Simulation summary

| compound | case | method | remark | segregation energy relative to a substitutional site in bulk Rh (negative = favorable segregation) [eV] |
|---|---|---|---|---|
| Nb-doped Rh Σ5 (310)[001] symmetric tilt grain boundary (fcc) | Rh substitutional site, 0.6 Å off the boundary plane, 1 solute/0.91 nm² | r2SCAN meta-GGA | this method missed its lab check | 0.25 |